DFT results

PET-OMAD-S (machine-learned potential) gives Cu2ZnGeSe4 [Pmn21] (+0.8% biaxial strain in the (100) plane) an energy difference ΔE with respect to the unstrained lattice of 0.988 meV atom⁻¹ and a half-trace of the in-plane stress tensor (compression negative) of 0.916 GPa. MACE-MPA-0 (machine-learned potential) predicts that Ti2Si2O7 [#12] (+2.25% uniaxial strain along [010]) has an energy difference ΔE with respect to the unstrained lattice of 1.849 meV atom⁻¹ and a uniaxial tensile stress (negative in compression) of 2.436 GPa. PET-OMAD-S (machine-learned potential) predicts that r-TiAl2 (+3% biaxial strain in the (001) plane) has an energy difference ΔE with respect to the unstrained lattice of 17.12 meV atom⁻¹ and a half-trace of the in-plane stress tensor (compression negative) of 5.523 GPa. PET-OMat-S (machine-learned potential) gives β-NiMn (-1% uniaxial strain along [001]) an energy difference ΔE with respect to the unstrained lattice of 0.179 meV atom⁻¹ and a uniaxial tensile stress (negative in compression) of -0.510 GPa. Stillinger-Weber (force field) predicts that Cd2SSe [P3m1] (+3.38% shear strain between [11-20] and [1-100]) has an energy difference ΔE with respect to the unstrained lattice of 3.397 meV atom⁻¹ and a shearing stress of 1.226 GPa. PBEsol predicts that Sc5AlGaN7 [R3m] (-1.5% biaxial strain in the (0001) plane, other dimensions held) has an energy difference ΔE with respect to the unstrained lattice of 8.833 meV atom⁻¹ and a half-trace of the in-plane stress tensor (compression negative) of -8.931 GPa. GFN1-xTB (tight binding) gives spinel Si3N4 (-1.5% biaxial strain in the (111) plane) an energy difference ΔE with respect to the unstrained lattice of 7.608 meV atom⁻¹ and a half-trace of the in-plane stress tensor (compression negative) of -9.246 GPa. PET-OMat-S (machine-learned potential) predicts that CsAgS3 [#15] (+1% biaxial strain in the (001) plane) has an energy difference ΔE with respect to the unstrained lattice of 0.289 meV atom⁻¹ and a half-trace of the in-plane stress tensor (compression negative) of 0.152 GPa. r²SCAN predicts that Ta7Mo [#123] (-1% biaxial strain in the (001) plane) (remark: doubtful) has an energy difference ΔE with respect to the unstrained lattice of 2.866 meV atom⁻¹. SevenNet-l3i5 (machine-learned potential) gives Mg2AgF5 [#63] (+1% biaxial strain in the (001) plane) an energy difference ΔE with respect to the unstrained lattice of 0.936 meV atom⁻¹ and a half-trace of the in-plane stress tensor (compression negative) of 1.133 GPa. PBEsol predicts that beta-W (-1.5% uniaxial strain along [110]) has an energy difference ΔE with respect to the unstrained lattice of 3.984 meV atom⁻¹ and a uniaxial tensile stress (negative in compression) of -5.189 GPa. LDA predicts that BaCrS2 [#129] (+3% biaxial strain in the (001) plane) has an energy difference ΔE with respect to the unstrained lattice of 17.78 meV atom⁻¹ and a half-trace of the in-plane stress tensor (compression negative) of 4.437 GPa.